First-principles data

monoclinic HfO₂, Ti atom occupying a Hf lattice site (TiHf), total magnetic moment 0 μB for q = 0 and 1 μB for q = -1 | HISS (remark: such values missed their lab check) | vertical PL energy, conduction band electron captured by the defect at q = 0: 1.51 eV | vertical photoionization energy for electron emission from charge state -1: 3.77 eV